Computed values

| formula | space group | case | functional | remark | unpaired electron count at charge 0 | unpaired electron count at charge -1 |
|---|---|---|---|---|---|---|
| C10H8Dy2N4O14S | #15 | hydrogen vacancy, 8f site, fractional coordinates 0.22, 0.41, 0.74 | r2SCAN+rVV10 with HSE06 band edges | further charges may be stable | 1 | 0.00 |